Simulation summary

Within r²SCAN, Mn2AuTe6 (Pbca) is found to have a shear modulus of 20 GPa and a Young's modulus of elasticity of 51 GPa.
2H-YCuO2 was studied in r2SCAN+U, where its shear modulus equals 36 GPa and its Young's modulus of elasticity equals 99 GPa.
Ac3AsS2 (I4/mmm) was studied in r²SCAN, where its shear modulus equals 39 GPa and its Young's modulus of elasticity equals 99 GPa.
V2S3 (P2_1/m) was studied in r²SCAN, where its shear modulus equals 49 GPa and its Young's modulus of elasticity equals 121 GPa.
MgSi4C4O (P3m1) was studied in r2SCAN+rVV10, where its shear modulus equals 178 GPa and its Young's modulus of elasticity equals 417 GPa.
Within r²SCAN, fcc Rh is found to have a shear modulus of 162 GPa and a Young's modulus of elasticity of 407 GPa. Experiment gives it a shear modulus of 147 GPa (fcc, 298 K, annealed) and a Young's modulus of 386.4 GPa (298 K).
Sc3O (P-3m1) was studied in r²SCAN, where its shear modulus equals 37 GPa and its Young's modulus of elasticity equals 96 GPa.
Within r2SCAN+rVV10, LiCu2Cd2In3Se8 (Pmm2) is found to have a shear modulus of 18 GPa and a Young's modulus of elasticity of 48 GPa.
K2TiCl4 (Pbam) was studied in r2SCAN+U, where its shear modulus equals 11 GPa and its Young's modulus of elasticity equals 28 GPa.
Hf2SnSiO8 (I-42m) was studied in r²SCAN, where its shear modulus equals 43.4 GPa and its Young's modulus of elasticity equals 123 GPa.
Within r²SCAN, Na3Ta8N12 (C2/m) is found to have a shear modulus of 129 GPa and a Young's modulus of elasticity of 316 GPa.
Mg5Nb4O15 (P1) was studied in r²SCAN, where its shear modulus equals 89 GPa and its Young's modulus of elasticity equals 226 GPa.
MgIrGe (Pnma) was studied in r²SCAN, where its shear modulus equals 49 GPa and its Young's modulus of elasticity equals 132 GPa.
Within r²SCAN, Cs2MgHg2Te4 (Ibam) is found to have a shear modulus of 8 GPa and a Young's modulus of elasticity of 20 GPa.
Pt4Cu4Al (I4/mmm) was studied in r²SCAN, where its shear modulus equals 48 GPa and its Young's modulus of elasticity equals 134 GPa.
Within r²SCAN, Ba9Nb7F53 (P1) is found to have a shear modulus of 20 GPa and a Young's modulus of elasticity of 52 GPa.
Ti4W5Re3Au3 (I4mm) was studied in r²SCAN, where its shear modulus equals 100 GPa and its Young's modulus of elasticity equals 262 GPa.
Within r²SCAN, KBaHO (P4/nmm) is found to have a shear modulus of 21 GPa and a Young's modulus of elasticity of 52 GPa.
Ba7CaO8 (Fm-3m) was studied in r²SCAN, where its shear modulus equals 38 GPa and its Young's modulus of elasticity equals 99 GPa.
Within r²SCAN, ZrGaGe2 (Cmcm) is found to have a shear modulus of 65 GPa and a Young's modulus of elasticity of 162 GPa.
Mn4CoPb2 (I4/mcm) was studied in r²SCAN, where its shear modulus equals 28 GPa and its Young's modulus of elasticity equals 72 GPa.
Within r2SCAN+rVV10, Sr4Bi6Se13 (P21/m) is found to have a shear modulus of 21 GPa and a Young's modulus of elasticity of 55 GPa.
Within GGA-PBEsol, Cu3S2 (R3m) is found to have a shear modulus of 24 GPa and a Young's modulus of elasticity of 67 GPa.
Within r²SCAN, Mn2RuAg (I4/mmm) is found to have a shear modulus of 67 GPa and a Young's modulus of elasticity of 173 GPa.